Relaxed structures from a DFT study of As on N's site at the perfect basal screw dislocation in GaN (P63mc)

They can include metastable forms and reference structures, such as a clean host or a free molecule. Learned potentials proposed many of the starting structures, and made any amorphous part.

The defect in the perfect supercell (AsGa288N287), relaxed in r2SCAN:
576
Lattice="16.5425 -15.5511 0 16.5425 15.5511 0 0 0 12.7345" pbc="T T T"
N 20.233 -10.98 -0.001
Ga 18.381 -10.372 0.003
N 12.862 -8.409 0
N 18.381 -8.416 0.001
N 23.896 -8.415 0
Ga 9.189 -7.778 0
Ga 14.703 -7.777 0.002
Ga 20.219 -7.776 -0.001
N 9.191 -5.826 0
N 14.704 -5.824 0.001
N 20.218 -5.823 0
N 25.732 -5.827 0
Ga 7.353 -5.188 0
Ga 12.866 -5.187 0
Ga 18.38 -5.186 0.001
Ga 23.895 -5.186 0
N 7.354 -3.235 0.002
N 12.868 -3.234 0
N 18.38 -3.234 0
N 23.89 -3.234 0
Ga 9.193 -2.596 0.001
Ga 14.705 -2.597 0
Ga 20.217 -2.597 0
Ga 25.728 -2.597 -0.001
N 9.2 -0.643 0.001
N 14.707 -0.645 0
N 20.216 -0.644 0
Ga 7.364 -0.004 0.001
Ga 12.87 -0.006 0
Ga 18.379 -0.008 0
Ga 23.884 -0.006 -0.001
N 12.868 1.946 0
N 18.379 1.945 0
N 23.889 1.947 -0.001
N 7.358 1.951 -0.001
Ga 9.196 2.588 0
Ga 14.705 2.582 0
Ga 20.217 2.582 0
Ga 25.725 2.589 -0.001
N 9.194 4.541 -0.001
N 14.704 4.534 0
N 20.219 4.534 -0.001
N 25.73 4.542 0
Ga 7.357 5.183 0
Ga 12.865 5.172 0
Ga 18.381 5.169 -0.001
Ga 23.892 5.178 0
N 12.86 7.122 -0.001
N 23.894 7.131 0
Ga 20.23 7.747 -0.001
Ga 9.192 7.772 0
Ga 14.695 12.949 0.007
N 15.563 -13.522 1.592
Ga 17.461 -12.996 1.592
N 11.943 -11.003 1.592
N 17.461 -11.024 1.592
Ga 15.624 -10.373 1.592
Ga 21.15 -10.351 1.592
N 10.106 -8.416 1.592
N 15.624 -8.417 1.592
N 21.142 -8.403 1.592
Ga 11.943 -7.773 1.592
Ga 17.461 -7.778 1.592
Ga 22.98 -7.773 1.592
N 6.435 -5.828 1.592
N 11.946 -5.822 1.592
N 17.461 -5.825 1.592
N 22.977 -5.822 1.592
Ga 10.109 -5.186 1.592
Ga 15.623 -5.187 1.592
Ga 21.137 -5.187 1.592
Ga 26.65 -5.189 1.592
N 4.59 -3.234 1.592
N 10.111 -3.234 1.592
N 15.624 -3.234 1.592
N 21.135 -3.235 1.592
N 26.644 -3.236 1.592
Ga 6.431 -2.594 1.592
Ga 11.949 -2.597 1.592
Ga 17.461 -2.597 1.592
Ga 22.973 -2.597 1.592
Ga 28.481 -2.598 1.592
As 0.914 -0.668 1.592
N 6.442 -0.639 1.592
N 11.953 -0.644 1.592
N 17.462 -0.645 1.592
N 22.969 -0.644 1.592
N 28.463 -0.64 1.592
Ga 4.598 0.002 1.592
Ga 10.116 -0.005 1.592
Ga 15.625 -0.007 1.592
Ga 21.133 -0.007 1.592
Ga 26.628 -0.003 1.592
Ga 31.88 0.102 1.592
N 10.113 1.948 1.592
N 15.624 1.945 1.592
N 21.135 1.946 1.592
N 4.598 1.96 1.592
N 26.641 1.951 1.592
Ga 6.441 2.59 1.592
Ga 11.95 2.584 1.592
Ga 17.461 2.582 1.592
Ga 22.973 2.584 1.592
Ga 28.477 2.595 1.592
N 6.439 4.545 1.592
N 11.947 4.536 1.592
N 17.462 4.535 1.592
N 22.977 4.535 1.592
Ga 10.111 5.179 1.592
Ga 15.623 5.17 1.592
Ga 21.14 5.166 1.592
Ga 26.647 5.183 1.592
N 10.108 7.131 1.592
N 15.62 7.123 1.592
N 21.144 7.115 1.592
Ga 11.947 7.766 1.592
Ga 17.462 7.751 1.592
Ga 22.977 7.769 1.592
N 11.945 9.719 1.592
N 17.461 9.709 1.592
Ga 15.584 10.286 1.592
Ga 21.139 10.357 1.592
N 15.565 12.218 1.592
Ga 17.462 12.619 1.592
N 18.413 -13.521 3.232
Ga 14.678 -12.925 3.204
N 14.695 -10.981 3.194
N 20.233 -10.98 3.184
Ga 12.856 -10.359 3.186
Ga 18.381 -10.372 3.181
N 12.862 -8.409 3.184
N 18.381 -8.416 3.183
N 23.896 -8.415 3.184
Ga 9.189 -7.778 3.184
Ga 14.703 -7.777 3.182
Ga 20.219 -7.776 3.185
N 9.191 -5.826 3.184
N 14.704 -5.824 3.183
N 20.218 -5.823 3.184
N 25.732 -5.827 3.184
Ga 7.353 -5.188 3.184
Ga 12.866 -5.187 3.184
Ga 18.38 -5.186 3.183
Ga 23.895 -5.186 3.184
N 7.354 -3.235 3.182
N 12.868 -3.234 3.183
N 18.38 -3.234 3.183
N 23.89 -3.234 3.184
N 29.396 -3.24 3.186
Ga 3.676 -2.602 3.193
Ga 9.193 -2.596 3.183
Ga 14.705 -2.597 3.183
Ga 20.217 -2.597 3.184
Ga 25.727 -2.597 3.185
N 3.761 -0.642 3.237
N 9.2 -0.643 3.183
N 14.707 -0.645 3.183
N 20.216 -0.645 3.184
N 25.719 -0.643 3.187
N 31.152 -0.642 3.225
Ga 7.364 -0.004 3.183
Ga 12.87 -0.007 3.183
Ga 18.379 -0.008 3.184
Ga 23.884 -0.006 3.185
Ga 29.337 0.001 3.213
N 12.868 1.946 3.184
N 18.379 1.945 3.184
N 23.889 1.947 3.184
N 7.358 1.951 3.185
N 29.388 1.958 3.19
Ga 3.709 2.628 3.192
Ga 9.196 2.588 3.184
Ga 14.705 2.582 3.183
Ga 20.217 2.582 3.184
Ga 25.725 2.589 3.185
N 9.194 4.541 3.184
N 14.704 4.534 3.184
N 20.219 4.534 3.185
N 25.73 4.542 3.184
Ga 7.357 5.183 3.184
Ga 12.865 5.172 3.184
Ga 18.381 5.169 3.185
Ga 23.892 5.178 3.184
N 12.86 7.122 3.185
N 18.383 7.122 3.187
N 23.894 7.131 3.184
Ga 14.698 7.748 3.193
Ga 20.23 7.747 3.185
Ga 9.192 7.772 3.184
N 14.69 9.694 3.201
N 20.242 9.693 3.186
Ga 18.401 10.285 3.216
Ga 12.86 10.358 3.187
N 18.412 12.216 3.232
Ga 14.695 12.949 3.177
Ga 1.982 0.102 3.419
N 15.624 -13.592 4.773
Ga 17.455 -12.923 4.801
N 11.941 -11.004 4.778
N 17.456 -10.98 4.785
Ga 15.617 -10.351 4.783
Ga 21.146 -10.357 4.78
N 10.108 -8.416 4.776
N 15.621 -8.403 4.778
N 21.141 -8.407 4.778
Ga 11.945 -7.776 4.777
Ga 17.463 -7.775 4.774
Ga 22.979 -7.775 4.776
N 6.439 -5.83 4.777
N 11.947 -5.824 4.776
N 17.462 -5.823 4.775
N 22.976 -5.823 4.776
Ga 10.11 -5.187 4.775
Ga 15.623 -5.187 4.775
Ga 21.137 -5.186 4.775
Ga 26.648 -5.189 4.777
N 4.607 -3.241 4.781
N 10.112 -3.235 4.774
N 15.624 -3.235 4.775
N 21.135 -3.234 4.776
N 26.643 -3.237 4.777
Ga 6.443 -2.6 4.779
Ga 11.95 -2.597 4.775
Ga 17.461 -2.597 4.775
Ga 22.973 -2.597 4.776
Ga 28.48 -2.599 4.779
N 6.479 -0.646 4.791
N 11.954 -0.644 4.775
N 17.461 -0.645 4.775
N 22.969 -0.644 4.777
N 28.449 -0.646 4.8
Ga 4.661 0.002 4.812
Ga 10.118 -0.005 4.774
Ga 15.625 -0.007 4.775
Ga 21.133 -0.007 4.776
Ga 26.623 -0.003 4.786
Ga 32.166 0.001 4.771
N 10.114 1.949 4.775
N 15.624 1.946 4.775
N 21.135 1.946 4.776
N 4.614 1.959 4.785
N 26.639 1.951 4.779
Ga 6.45 2.596 4.78
Ga 11.951 2.585 4.776
Ga 17.462 2.582 4.776
Ga 22.972 2.585 4.776
Ga 28.475 2.595 4.782
N 6.44 4.548 4.777
N 11.949 4.538 4.777
N 17.462 4.534 4.777
N 22.976 4.537 4.776
Ga 10.112 5.18 4.776
Ga 15.622 5.166 4.778
Ga 21.138 5.171 4.778
Ga 26.646 5.183 4.777
N 10.109 7.132 4.776
N 15.62 7.115 4.781
N 21.142 7.121 4.781
Ga 17.457 7.746 4.785
Ga 11.946 7.769 4.777
Ga 22.977 7.768 4.777
N 11.943 9.722 4.779
N 17.453 9.692 4.794
Ga 15.624 10.357 4.775
Ga 21.145 10.357 4.779
N 15.627 12.318 4.768
Ga 17.472 12.948 4.775
N 0.926 -0.643 4.859
N 18.387 -13.591 6.376
Ga 14.7 -12.961 6.369
N 14.701 -11.006 6.369
N 20.221 -11 6.368
Ga 12.863 -10.368 6.369
Ga 18.384 -10.355 6.372
N 12.866 -8.415 6.368
N 18.383 -8.406 6.369
N 23.897 -8.415 6.368
Ga 9.19 -7.779 6.368
Ga 14.702 -7.772 6.369
Ga 20.221 -7.771 6.369
N 9.194 -5.827 6.368
N 14.704 -5.821 6.368
N 20.219 -5.821 6.368
N 25.731 -5.826 6.369
Ga 7.356 -5.19 6.369
Ga 12.866 -5.186 6.367
Ga 18.38 -5.185 6.367
Ga 23.894 -5.187 6.368
N 7.362 -3.238 6.37
N 12.868 -3.234 6.366
N 18.379 -3.234 6.367
N 23.89 -3.235 6.369
N 29.409 -3.234 6.367
Ga 3.682 -2.598 6.369
Ga 9.198 -2.597 6.369
Ga 14.706 -2.597 6.366
Ga 20.216 -2.597 6.367
Ga 25.727 -2.597 6.37
N 3.692 -0.639 6.377
N 9.213 -0.644 6.371
N 14.708 -0.645 6.366
N 20.214 -0.645 6.367
N 25.715 -0.644 6.375
N 31.241 -0.638 6.366
Ga 1.85 0.004 6.415
Ga 7.383 -0.002 6.376
Ga 12.873 -0.006 6.366
Ga 18.378 -0.008 6.367
Ga 23.882 -0.005 6.371
Ga 29.401 -0.004 6.369
N 12.869 1.946 6.367
N 18.379 1.945 6.367
N 23.888 1.948 6.369
N 7.366 1.952 6.371
N 29.404 1.951 6.367
Ga 3.684 2.598 6.37
Ga 9.201 2.591 6.369
Ga 14.706 2.583 6.368
Ga 20.216 2.582 6.368
Ga 25.724 2.589 6.37
N 9.195 4.543 6.368
N 14.704 4.534 6.37
N 20.219 4.534 6.369
N 25.729 4.542 6.369
Ga 7.359 5.184 6.369
Ga 12.868 5.178 6.367
Ga 18.381 5.169 6.37
Ga 23.892 5.179 6.368
N 12.867 7.131 6.368
N 18.384 7.12 6.372
N 23.896 7.131 6.368
Ga 9.192 7.773 6.368
Ga 14.704 7.769 6.368
Ga 20.22 7.764 6.368
N 14.704 9.723 6.368
N 20.221 9.717 6.368
Ga 12.866 10.363 6.367
Ga 18.382 10.356 6.371
N 18.387 12.309 6.372
Ga 14.706 12.958 6.364
N 15.624 -13.599 7.959
Ga 17.461 -12.949 7.959
N 11.944 -11.009 7.959
N 17.461 -10.998 7.959
Ga 15.621 -10.365 7.959
Ga 21.143 -10.364 7.959
N 10.109 -8.418 7.959
N 15.623 -8.412 7.959
N 21.14 -8.412 7.959
Ga 11.947 -7.778 7.959
Ga 17.46 -7.771 7.959
Ga 22.978 -7.776 7.959
N 6.435 -5.829 7.959
N 11.949 -5.826 7.959
N 17.46 -5.82 7.959
N 22.974 -5.824 7.959
Ga 10.112 -5.188 7.959
Ga 15.623 -5.184 7.959
Ga 21.137 -5.184 7.959
Ga 26.652 -5.187 7.959
N 4.603 -3.237 7.959
N 10.116 -3.236 7.959
N 15.623 -3.232 7.959
N 21.134 -3.233 7.959
N 26.651 -3.234 7.959
Ga 6.441 -2.598 7.959
Ga 11.953 -2.596 7.959
Ga 17.461 -2.597 7.959
Ga 22.971 -2.596 7.959
Ga 28.489 -2.595 7.959
N 0.911 -0.65 7.959
N 6.453 -0.642 7.959
N 11.961 -0.644 7.959
N 17.461 -0.645 7.959
N 22.964 -0.644 7.959
N 28.482 -0.642 7.959
Ga 4.618 0 7.959
Ga 10.129 -0.003 7.959
Ga 15.624 -0.008 7.959
Ga 21.13 -0.007 7.959
Ga 26.644 -0.005 7.959
Ga 32.161 -0.004 7.959
N 15.624 1.944 7.959
N 21.134 1.945 7.959
N 26.647 1.949 7.959
N 4.606 1.955 7.959
N 10.119 1.95 7.959
Ga 6.444 2.593 7.959
Ga 11.955 2.588 7.959
Ga 17.46 2.582 7.959
Ga 22.969 2.587 7.959
Ga 28.485 2.589 7.959
N 6.438 4.546 7.959
N 11.951 4.54 7.959
N 17.46 4.533 7.959
N 22.974 4.539 7.959
Ga 10.114 5.182 7.959
Ga 15.624 5.175 7.959
Ga 21.136 5.176 7.959
Ga 26.649 5.181 7.959
N 10.111 7.134 7.959
N 15.623 7.129 7.959
N 21.139 7.128 7.959
Ga 11.949 7.772 7.959
Ga 17.462 7.765 7.959
Ga 22.976 7.769 7.959
N 11.947 9.725 7.959
N 17.461 9.718 7.959
Ga 15.623 10.362 7.959
Ga 21.14 10.36 7.959
N 15.623 12.317 7.959
Ga 17.464 12.949 7.959
N 18.387 -13.591 9.542
Ga 14.7 -12.961 9.549
N 14.701 -11.006 9.549
Ga 12.863 -10.368 9.55
Ga 18.384 -10.355 9.547
N 18.383 -8.406 9.549
Ga 14.702 -7.772 9.549
Ga 20.221 -7.771 9.549
N 25.731 -5.826 9.55
Ga 7.356 -5.19 9.549
N 7.362 -3.238 9.548
N 23.89 -3.235 9.55
Ga 3.682 -2.598 9.549
Ga 9.198 -2.597 9.55
Ga 25.727 -2.597 9.549
N 3.692 -0.639 9.541
N 9.213 -0.644 9.546
N 25.715 -0.644 9.543
Ga 1.85 0.004 9.504
Ga 7.383 -0.002 9.541
Ga 23.882 -0.005 9.547
Ga 29.401 -0.004 9.549
N 23.888 1.948 9.549
N 7.366 1.952 9.547
Ga 3.684 2.598 9.548
Ga 9.201 2.591 9.549
Ga 25.724 2.589 9.548
N 9.195 4.543 9.55
N 14.704 4.534 9.549
N 20.219 4.534 9.55
N 25.729 4.542 9.55
Ga 7.359 5.184 9.549
Ga 18.381 5.169 9.549
N 18.384 7.12 9.546
Ga 14.704 7.769 9.55
Ga 18.382 10.356 9.547
N 18.387 12.309 9.547
N 20.221 -11 9.55
N 12.866 -8.415 9.551
N 23.897 -8.415 9.55
Ga 9.19 -7.779 9.55
N 9.194 -5.827 9.55
N 14.704 -5.821 9.55
N 20.219 -5.821 9.55
Ga 12.866 -5.186 9.551
Ga 18.38 -5.185 9.552
Ga 23.894 -5.187 9.55
N 12.868 -3.234 9.552
N 18.379 -3.234 9.551
N 29.409 -3.234 9.552
Ga 14.706 -2.597 9.552
Ga 20.216 -2.597 9.551
N 14.708 -0.645 9.552
N 20.214 -0.645 9.551
N 31.241 -0.638 9.552
Ga 12.873 -0.006 9.552
Ga 18.378 -0.008 9.551
N 12.869 1.946 9.551
N 18.379 1.945 9.551
N 29.404 1.951 9.551
Ga 14.706 2.583 9.55
Ga 20.216 2.582 9.55
Ga 12.868 5.178 9.551
Ga 23.892 5.179 9.55
N 12.867 7.131 9.55
N 23.896 7.131 9.55
Ga 9.192 7.773 9.55
Ga 20.22 7.764 9.55
N 14.704 9.723 9.55
N 20.221 9.717 9.551
Ga 12.866 10.363 9.551
Ga 14.706 12.958 9.555
N 15.624 -13.592 11.145
Ga 17.454 -12.923 11.117
N 11.941 -11.004 11.14
N 17.456 -10.98 11.133
Ga 15.617 -10.351 11.135
Ga 21.146 -10.357 11.137
N 10.108 -8.416 11.143
N 15.621 -8.403 11.14
N 21.141 -8.407 11.14
Ga 11.945 -7.776 11.141
Ga 17.463 -7.775 11.144
Ga 22.979 -7.775 11.142
N 6.439 -5.83 11.141
N 11.947 -5.824 11.142
N 17.462 -5.823 11.143
N 22.976 -5.823 11.143
Ga 10.11 -5.187 11.143
Ga 15.623 -5.187 11.143
Ga 21.137 -5.186 11.143
Ga 26.648 -5.189 11.142
N 4.607 -3.241 11.137
N 10.112 -3.235 11.144
N 15.624 -3.235 11.143
N 21.135 -3.234 11.143
N 26.643 -3.237 11.141
Ga 6.443 -2.599 11.139
Ga 11.95 -2.596 11.143
Ga 17.461 -2.597 11.143
Ga 22.973 -2.596 11.142
Ga 28.48 -2.599 11.139
N 0.926 -0.643 11.059
N 6.479 -0.646 11.127
N 11.954 -0.644 11.143
N 17.461 -0.645 11.143
N 22.969 -0.644 11.141
N 28.449 -0.646 11.119
Ga 4.661 0.002 11.105
Ga 10.118 -0.005 11.144
Ga 15.625 -0.007 11.143
Ga 21.133 -0.007 11.142
Ga 26.624 -0.002 11.133
Ga 32.165 0.001 11.148
N 10.114 1.949 11.143
N 15.624 1.946 11.143
N 21.135 1.946 11.142
N 4.614 1.959 11.134
N 26.639 1.951 11.14
Ga 6.45 2.596 11.138
Ga 11.951 2.585 11.142
Ga 17.462 2.582 11.143
Ga 22.972 2.585 11.142
Ga 28.475 2.595 11.136
N 6.44 4.548 11.141
N 11.949 4.538 11.141
N 17.462 4.534 11.142
N 22.976 4.537 11.142
Ga 10.112 5.18 11.142
Ga 15.622 5.166 11.14
Ga 21.138 5.171 11.14
Ga 26.646 5.183 11.141
N 10.109 7.132 11.142
N 15.62 7.115 11.137
N 21.142 7.121 11.138
Ga 17.457 7.747 11.134
Ga 11.946 7.769 11.142
Ga 22.977 7.768 11.141
N 11.943 9.722 11.139
N 17.453 9.693 11.124
Ga 15.624 10.357 11.143
Ga 21.145 10.357 11.139
Ga 17.472 12.948 11.143
N 15.627 12.318 11.15
Ga 1.981 0.102 12.499
N 18.413 -13.521 12.686
Ga 14.678 -12.925 12.714
N 14.695 -10.981 12.724
Ga 12.856 -10.358 12.733
N 29.396 -3.24 12.732
Ga 3.676 -2.602 12.725
N 3.76 -0.641 12.681
N 25.719 -0.643 12.732
N 31.153 -0.642 12.693
Ga 29.337 0.001 12.706
N 29.388 1.958 12.728
Ga 3.709 2.628 12.726
N 18.383 7.122 12.732
Ga 14.698 7.748 12.726
N 14.69 9.694 12.717
N 20.242 9.693 12.732
Ga 18.401 10.286 12.702
Ga 12.86 10.358 12.732
N 18.412 12.217 12.686
